Calculations on valence-band holes in orthorhombic Ba1 F5 Ga1 in P2<sub>1</sub>2<sub>1</sub>2<sub>1</sub>, orthorhombic with r²SCAN with spin–orbit coupling (remark: The holes are so heavy that they may hop rather than move in bands, which the calculation assumes) yield a S at carrier concentration 1e+18 cm⁻³ and T = 600 K of 879 uV/K, a S at carrier concentration 1e+19 cm⁻³ and T = 600 K of 680 uV/K, a S at carrier concentration 1e+20 cm⁻³ and T = 600 K of 482 uV/K and a S at carrier concentration 1e+21 cm⁻³ and T = 600 K of 284 uV/K.

Calculations on valence-band holes in cubic Co4 Cu1 Ga1 S8 in F-43m, cubic with HSE06 with spin–orbit coupling yield a S at carrier concentration 1e+18 cm⁻³ and T = 600 K of 721 uV/K, a S at carrier concentration 1e+19 cm⁻³ and T = 600 K of 523 uV/K, a S at carrier concentration 1e+20 cm⁻³ and T = 600 K of 327 uV/K and a S at carrier concentration 1e+21 cm⁻³ and T = 600 K of 148 uV/K.